We ran DFT (PBEsol) on a neutral Pt vacancy (site 2 of 4) in ordered PtGe0.5Si0.5 (#26) (32-atom cell, from the pure elements) and found that its formation energy is 1.38 eV.